First-principles data

Crystal & Space group & Case & Method & Remark & Result \\
\hline
tetragonal Ba$_2$Cr$_3$LuO$_8$ & P4/mmm, #123 & - & r²SCAN & - & theoretical gap between occupied and unoccupied bands at the sampled k-points (may overestimate the band gap, reported as 0 below 0.1 eV) 0.00 eV \\
romarchite (OSn) & - & under uniaxial strain of +0.8% in the [001] direction & LDA & - & density of electronic states g(E) within roughly 0.2 eV on either side of the Fermi level 0.060 states/eV per atom; strain energy per atom 0.054 meV atom⁻¹; axial stress under uniaxial loading (tensile positive) 0.362 GPa \\
monoclinic ordered PbSe$_{0.5}$Te$_{0.5}$ & Pm, #6 & +3% (010) biaxial strain, out-of-plane dimension fixed & PBE & doubtful & strain energy per atom 11.53 meV atom⁻¹ \\
tetragonal MnSe & I$\bar{4}$m2, #119 & - & HSE03 & - & magnetic moment per atom 0.00 μB per atom \\
SSeW & - & two-dimensional (2D) nanosheet, +1% in-plane biaxial strain & HSE06 & doubtful & valence band maximum below the vacuum level 6.18 eV \\
trigonal MgNb$_2$O$_9$Sr$_3$ & P$\bar{3}$m1, #164 & - & SevenNet-l3i5 (machine-learned potential) & - & volume 13.4 Å3/atom \\
InGa2P2Sb & I-4m2 & on the lattice of InGa2As2Sb & PET-OMat-S (machine-learned potential) & - & lowest ω$_{opt}$(Γ) (< 0 if imaginary) 64.54 cm^-1 \\
HfN & Fm-3m & on the lattice of TiN & PBEsol & without LO-TO splitting & highest phonon wavenumber at q = 0 (without LO–TO splitting) 718 cm^-1 \\
rhombohedral Al$_2$C$_3$Zr$_5$ & R$\bar{3}$m, #166 & ε$_{biax}$ = -3% in the (0001) plane & vdW-DF-cx & - & density of electronic states g(E) within roughly 0.2 eV on either side of the Fermi level 0.338 states/eV per atom \\
monoclinic AlBSb$_2$ & C2/m, #12 & - & r2SCAN+rVV10 & - & density of electronic states g(E) within roughly 0.2 eV on either side of the Fermi level 0.255 states/eV per atom \\
tetragonal AuBS$_2$ & I$\bar{4}$2d, #122 & - & HSE06@PBE & - & theoretical VBM–CBM gap 2.37 eV \\
orthorhombic Al$_2$PtTa & Pmc2$_1$, #26 & under uniaxial strain of -2% in the [001] direction & PBEsol & - & unit-cell parameter a 4.537 Å; b-axis lattice constant 5.741 Å; lattice constant c 4.764 Å; density 11.51 g/cm^3; average nearest-neighbor distance ⟨d$_{NN}$⟩ 2.696 Å; min. Ta–1NN distance 2.724 Å \\